Calculated properties

Crystal  Space group  Theory  Width of hyperbolic range [eV]  Mean interband ε2 from 800 to 2500 nm
Zn₂BaF₇  Cmmm  DFT-r2SCAN  0.00  3.0
ZnAg₅Ca₂  Cmcm  DFT-r2SCAN  0.00  48
Al₂AuPdBa  P4/nmm  DFT-r2SCAN  0.00  38
Ga₂PdLa₅  Pbam  DFT-r2SCAN  0.00  44
BiPdBa  P-6m2  r2SCAN+rVV10  0.41  10
Pd₂CuSe₂  Ibam  DFT-r2SCAN  0.00  39
ZnInAl  Pm  DFT-r2SCAN  0.00  70
Rh6AuZn5  Immm  DFT-r2SCAN  0.00  41
SnRh₁₂Ti₃  P4/mmm  DFT-r2SCAN  0.00  55
In₃PdRh₂  P4/mmm  DFT-r2SCAN  0.00  27
CuNi₂Mn  I-4m2  DFT-r2SCAN  0.00  46
AuLa₄Te₂Se  P2/m  r2SCAN+rVV10  0.00  22